Calculated properties

Ag on Si's site in 4H-SiC (space group P63mc) (4H polytype, charge 0, spin 3/2, on the hexagonal site of Si, about C3v symmetry, nucleus: Si with 4 C at 1.88 to 1.89 Å, 6.18 Å from the atom with the most spin, mean of 3 alike) was studied in r²SCAN on HSE06 geometries (remark: the isotropic part lacks core polarization), where its ²⁹Si a_iso equals -1.02 MHz and its silicon-29 dipolar hyperfine coupling constant (A∥ − A_iso)/2 equals -0.33 MHz.